compound; space group; system; method; average volume per atom [Å³/atom]
TiSiC2; P3m1; at 12 GPa; DFT-PBEsol; 10.7
AgIn3Ni; P3m1; -; DFT-PBEsol; 19.5